At the r²SCAN+rVV10 level, rhombohedral ZnIn2SnO6 in R3 shows an electron effective mass of 0.21 m_e.
According to r²SCAN+rVV10, perovskite lanthanum lutetium oxide has an electron effective mass of 2.79 m_e.
At the HSE06 with spin-orbit coupling where it matters, over all directions level, Ag2HgSnSe4 in Pmn21 (carriers: electrons) shows an electron effective mass of 0.07 m_e.
According to HSE06 with spin-orbit coupling where it matters, over all directions, sillenite-type bismuth silicon oxide has an electron effective mass of 0.94 m_e. As measured, it has an electron mass of 14 m_e (photocarrier kinetic response).
At the r²SCAN+rVV10 level, orthorhombic Sc4O4S3 in Amm2 shows an electron effective mass of 0.40 m_e.
According to HSE06 with spin-orbit coupling where it matters, over all directions, orthorhombic YAlN2 in Pmc21 has an electron effective mass of 0.33 m_e.
According to r²SCAN+rVV10, RbCuPdS5 in P21/m has an electron effective mass of 2.15 m_e.
According to HSE06 with spin-orbit coupling where it matters, over all directions, 3R-silver indium oxide has an electron effective mass of 0.33 m_e.
At the r²SCAN+rVV10 level, orthorhombic ZnBeO2 in Pna21 shows an electron effective mass of 0.40 m_e.
At the r²SCAN+rVV10 level, rhombohedral GdBiS3 in R3c shows an electron effective mass of 0.91 m_e.
According to r²SCAN, without spin-orbit coupling, over all directions, tetragonal ordered MgSe0.2S0.8 in I4/mmm has an electron effective mass of 0.36 m_e.
At the HSE06 with spin-orbit coupling where it matters, over all directions level, RhBO3 in R-3c shows an electron effective mass of 1.59 m_e.
According to r2SCAN meta-GGA, monoclinic GaNbO3 in C2/m has an electron effective mass of 1.52 m_e.
According to r²SCAN, without spin-orbit coupling, over all directions, chalcopyrite copper thiogallate in I-42d has an electron effective mass of 0.19 m_e. Measurements on it find an electron mass of 0.13 m_e (phase-shift-difference).
According to HSE06 with spin-orbit coupling where it matters, over all directions, monticellite (CaMgSiO4) in Pnma has an electron effective mass of 0.47 m_e.
At the r2SCAN meta-GGA level, Cd4SeS3 in Pmn21 shows an electron effective mass of 0.16 m_e.
At the r²SCAN, without spin-orbit coupling level, thortveitite-type scandium digermanate shows an electron effective mass of 2.57 m_e.
At the HSE06 with spin-orbit coupling where it matters, over all directions level, cubic Pb6SiO8 in F-43m shows an electron effective mass of 0.54 m_e.
At the HSE06 with spin-orbit coupling where it matters, over all directions level, thortveitite-type indium pyrosilicate shows an electron effective mass of 0.39 m_e.
At the r²SCAN, without spin-orbit coupling, over all directions level, tetragonal Cd3BeS4 in I-42m shows an electron effective mass of 0.22 m_e.
According to r²SCAN, without spin-orbit coupling, over all directions, Rb8Na15AgSb8Se32 in I-4 has an electron effective mass of 0.85 m_e.
At the r²SCAN+rVV10 level, AgGaTe2 in I-42d shows an electron effective mass of 0.09 m_e.
At the r²SCAN+rVV10 level, GaCrTeO6 in P42nm shows an electron effective mass of 0.76 m_e.
At the r²SCAN, without spin-orbit coupling, over all directions level, HP-Bi2O3 in P31c shows an electron effective mass of 0.34 m_e.
At the r2SCAN meta-GGA level, rhombohedral K3CuS2 in R-3c shows an electron effective mass of 0.47 m_e.
At the r²SCAN+rVV10, without spin-orbit coupling, over all directions level, monoclinic LaCoN3 in C2/m shows an electron effective mass of 1.88 m_e.
At the HSE06 with spin-orbit coupling where it matters, over all directions level, tetragonal Zn2GaAsN4 in I-4 shows an electron effective mass of 0.22 m_e.
At the r²SCAN+rVV10 level, monoclinic Ga4SnO8 in C2/m shows an electron effective mass of 0.28 m_e.
According to r²SCAN, without spin-orbit coupling, over all directions, cubic Sc4C3 in I-43d has an electron effective mass of 0.38 m_e.
According to r²SCAN+rVV10, without spin-orbit coupling, over all directions, B4 magnesium monosulfide has an electron effective mass of 0.28 m_e.
According to HSE06 with spin-orbit coupling where it matters, over all directions, monoclinic SrSiN2 in P21/c has an electron effective mass of 0.43 m_e.
According to r²SCAN, without spin-orbit coupling, over all directions, chalcopyrite MgSnP2 has an electron effective mass of 0.19 m_e.